First-principles data

- the transition state of the gas-phase protolysis SiClI3 + HI → SiI4 + HCl, singlet path: ωB97X-D3(BJ) H-Cl distance (forming bond) 1.42 Å, H-Cl Mayer bond order (forming bond) 0.64
- w-AlN, Sr on the Al site (Sr_{Al}), charge 0, spin 1/2, about Cs symmetry, nucleus: Al with 4 N at 1.87 to 1.90 Å, 3.19 Å from the atom with the most spin: PBEsol on HSE06 geometries (remark: the isotropic part lacks core polarization) isotropic ²⁷Al hyperfine coupling a 0.57 MHz, axial ²⁷Al hyperfine coupling b (A∥ = a + 2b) 0.58 MHz
- a single Mn adatom on graphene under 3% of biaxial tension: rev-vdW-DF2 (remark: the same calculation in r2SCAN+rVV10 missed its lab check on barriers; a closer site of lower spin may have been missed) hopping diffusion barrier in the easiest direction 0.082 eV
- bare TiN(100), one impact of a neutral 25 eV Ar atom, incident along the normal, on a line that passes 0.63 Å from N at the top and 1.49 Å from Ti 0.2 Å below the top, slab at 0 K, depths below the host's highest atom, negative above it: r2SCAN molecular dynamics (remark: one trajectory, not a mean) kinetic energy of the slab (at 205.8 fs) 9.42 eV, kinetic energy of the slab (at 415.4 fs) 4.88 eV
- gaseous Zr(NHMe)(NMe2)3⁻, doublet, anion of: tris(dimethylamido)(methylamido)zirconium: ωB97X-D3(BJ) (remark: the ion is at best metastable) lowest Hirshfeld spin population on one dimethylamido ligand 0.05, highest Hirshfeld spin population on one dimethylamido ligand 0.10
- non-crystalline In–Ga–Zn oxide with [In]:[Ga]:[Zn] = 2:1:3, Zn atom (bonded to 4 O; 3.80 Å from the defect) at interstitial H (charge -1; as H on metal; nearest metals Zn at 1.6 Å, In at 1.9 Å, Zn at 2.4 Å, Zn at 2.5 Å and Ga at 2.9 Å): r²SCAN (remark: not checked against measurements; a learned potential made the glass; usually not the lowest form at this charge; without the cell's charged background, about 0.2 eV higher per unit of positive charge; with the core hole its sign may differ) initial-state Zn 1s binding-energy shift (relative to its element's mean in the defect-free film) 0.20 eV, initial-state Zn 1s binding-energy shift (relative to the same atom without the defect) 0.04 eV
- gas-phase dissociative ionization e⁻ + CrO2(OH)(OtBu) → CrO2(OH) + OtBu⁺ (rearranged) + 2 e⁻: r2SCAN-D4//ωB97X-D3(BJ) (remark: not checked against measurements; the double hybrid and the other functionals disagree) thermochemical threshold energy at 0 K 9.43 eV
- amorphous ZrO₂/amorphous SiO₂ heterostructure, Zr atom (bonded to 6 O at 1.95 to 2.46 Å and 1 H at 1.98 Å; bonded to the added H; 1.4 Å into the amorphous ZrO2 from the interface) at interstitial H (charge -1; 3.1 Å into the amorphous ZrO2 from the interface) in a stack: r2SCAN ΔSCF on HSE06 geometries (remark: atoms' shifts narrowly missed their lab check; one small model of the interface) core-level Zr 3d binding-energy shift (relative to the same atom without the defect) -0.58 eV
- H interstitial inside the layer of free-standing monolayer 1T-HfSe₂: dielectric-dependent range-separated hybrid r2SCAN (remark: a shallow level, mostly set by the cell's size; depends on the cell's size; the same atoms are lower as another defect; such values missed their lab check) transition level above valence band (0/-1) 0.53 eV, transition level below conduction band (0/-1) 1.53 eV, transition level relative to the vacuum level (0/-1) -5.96 eV
- Al(CH₃)₂I* dissociating to Al(CH₃)₂* + I* on Al/Cu-terminated η2-CuAl(001) (b < c < a): r2SCAN+rVV10//rev-vdW-DF2 (remark: this method puts whole depositions too far uphill) reaction energy (each species adsorbed separately) 0.11 eV
- protonolysis reaction Mo(CH₃O)₂Cl₂(g) + CH₃OH(g) → Mo(CH₃O)₃Cl(g) + HCl(g): collision-limit rate theory on ωB97M-V//ωB97X-D3(BJ) (remark: this method missed its lab check on rates; no saddle was found, and the real rate may be far lower) log10 of an upper bound on the reaction probability per collision (100 °C, high-pressure limit) -4.4, log10 of an upper bound on the reaction probability per collision (200 °C, high-pressure limit) -3.8, log10 of an upper bound on the reaction probability per collision (300 °C, high-pressure limit) -3.4, log10 of an upper bound on the reaction probability per collision (400 °C, high-pressure limit) -3.1
- bulk crystalline AlF₃ [R-3c], etch reaction AlF3(s) + 3 H2O(g) → Al(OH)3(g) + 3 HF(g): HSE06-D3(BJ)//r2SCAN+rVV10 (remark: only r2SCAN+rVV10 has a lab check's verdict) overall reaction energy per atom removed 4.52 eV
- corundum (Al₂O₃), pair made of Mg on the Al site and Ga on the Al site (Mg_{Al}–Ga_{Al}), charge +2, spin 3/2, about C1 symmetry, nucleus: Ga with 6 O at 1.87 to 2.08 Å, part of the defect, 4.92 Å from the atom with the most spin: r2SCAN on HSE06 geometries (remark: the isotropic part lacks core polarization; in a test radical the isotropic part was over 25% off the all-electron value) isotropic ⁶⁹Ga hyperfine coupling a -5.14 MHz, axial ⁶⁹Ga hyperfine coupling b (A∥ = a + 2b) 0.41 MHz
- extra Ga atom in amorphous SiO₂ with one OH group per six Si, charge +1, Fermi level at mid-gap, mean over cells' lowest sites: r²SCAN (remark: not checked against measurements; the glass is a bond-switching model) solution energy (against bulk Ga) 0.57 eV, solution energy (against a free Ga atom) -2.27 eV
- Zn₂SnO₄ (P₄₁₂₂), with 6.25% of Zn replaced by Hf (1.5 × 10^21 cm^-3), periodic array of neutral dopants, site beside 6 O, at the undoped r2SCAN lattice, site symmetry 2, no spin-orbit coupling: HSE06 on r2SCAN geometries (remark: not checked against measurements; another form is close in energy, and other methods may prefer it) shift on doping of the lowest level into which the valence band edge splits -0.448 eV, spectral weight of the lowest level into which the valence band edge splits 9 %, shift on doping of the second-lowest level into which the valence band edge splits -0.101 eV, spectral weight of the second-lowest level into which the valence band edge splits 47 %, shift on doping of the third-lowest level into which the valence band edge splits 0.028 eV, spectral weight of the third-lowest level into which the valence band edge splits 25 %
- amorphous InGaZnO4 of low density (5.53 g/cm³), In atom (neighbours O at 2.07, 2.09, 2.14 and 2.27 Å; H at 1.98 Å; nearest metal Zn at 3.17 Å; 1.98 Å from the defect) at an O vacancy with one H 2.6 Å away (charge -1; as H on metal; the missing O was bonded to 2 In and 1 Zn; the metals nearest to the vacant site are In at 1.5 Å, In at 1.9 Å, Zn at 3.3 Å, Zn at 3.4 Å and Zn at 3.5 Å): r2SCAN ΔSCF (remark: not checked against measurements; a learned potential made the glass; the structure isn't a minimum in HSE06; metals trap two of the electrons, and in HSE06 such forms are almost never as stable as charge +1; without the cell's charged background, about 0.2 eV higher per unit of positive charge) core-level In 3d binding-energy shift (relative to its element's mean in the defect-free film) 0.05 eV
- Al(iPr-amd)(CH3) adsorbed on Al/Cu-terminated θ-CuAl2(101), iPr-amd: N,N'-diisopropylacetamidinate: rev-vdW-DF2 net Bader charge on the adsorbate 0.36 e, work function change on adsorption (one adsorbate per 1.88 nm²) -0.94 eV, highest harmonic wavenumber of the adsorbate 3058 cm-1
- unsupported monolayer h-BN, one impact of a neutral 50 eV Ar atom, incident at 75° from the normal, on a line that passes 1.94 Å from N at the top and 1.56 Å from B at the top, slab at 0 K, depths below the host's highest atom, negative above it: r2SCAN molecular dynamics (remark: one trajectory, not a mean) gain in potential energy (at 0.8 fs) -0.03 eV, gain in potential energy (at 5 fs) -0.02 eV, gain in potential energy (at 9.2 fs) 0.00 eV, gain in potential energy (at 13.4 fs) 0.04 eV, gain in potential energy (at 17.6 fs) 0.11 eV, gain in potential energy (at 21.8 fs) 0.27 eV
- rhombohedral YOF [R3̄m], Co on the Y site (Co_{Y}): DD-RSH-CAM (remark: the carriers may be the host's own; a charge may not be stable; a further charge may be stable; this method missed its lab check) highest stable charge 3 e, lowest stable charge -4 e
- hydroxylated monoclinic ZrO2(-111), with 4.5 bridging OH per nm², ordered monolayer of the aminosilane C8H21NSi (O-H* + R-SiMe2(NMe2) → O-SiMe2R* + HNMe2, R = butyl), 2.25 molecules per nm², 1 per cell: r2SCAN+rVV10 on rev-vdW-DF2 geometries (remark: not checked against measurements; includes a rearrangement of the surface) reaction energy per molecule (from the uncoated surface and the gas, negative if favourable) -1.22 eV
- bare (100)-oriented copper surface, ordered monolayer of the carboxylic acid C12H25NO2 (R-COOH → RCOO* + ½ H2, R = 11-aminoundecyl), 3.94 molecules per nm², 1 per cell: rev-vdW-DF2 (remark: this kind of calculation missed its lab check; such tilts were far too large) tilt of the tails from the surface normal 48 degrees
- oxidative addition of SiH₄ to Ir(hfac)(CO)₂ in the gas phase, giving IrH(SiH₃)(hfac)(CO)₂, hfac: hexafluoroacetylacetonate: r2SCAN-D4//ωB97X-D3(BJ) (remark: the same calculation in ωB97M-V missed its lab check on transition metals' reaction enthalpies) reaction enthalpy at 298 K -36.9 kJ/mol
- pre-reaction complex of the gas-phase ligand exchange TaH₂(CH₃)Cl₂ + AlH₃ → TaH₃Cl₂ + AlH₂(CH₃), singlet: r2SCAN-D4//ωB97X-D3(BJ) (remark: not checked against measurements) enthalpy at 298 K relative to the separated reactants -148.2 kJ/mol
- amorphous SiO₂ surface with 4.1 OH groups per nm², band of the twist of CH2 bonded to C and N (mixed with the bend of OH bonded to Si; the higher in wavenumber of 2 such; one mode per cell) at the reacting site after the step O-H* + SiMe3(NC4H8) → O-SiMe2(NC4H8)* + CH4, 1.5 nm² cell: r2SCAN+rVV10 (remark: such values missed their lab check in r2SCAN+rVV10; one small patch, and a learned potential made the glass; the product may have lower forms) harmonic wavenumber 1264 cm-1